Calculated properties

gaseous triethoxoantimony (Sb(OEt)3), Sb atom (bonded to 3 O), free molecule
functional: HSE06 ΔSCF on r2SCAN+rVV10 geometries
remark: its lab check passed, but lacked some of these elements; its calibration, in a metal, may not carry over
EB(Sb 3d5/2) (E_vac = 0, calibrated to one experimental line): 536.03 eV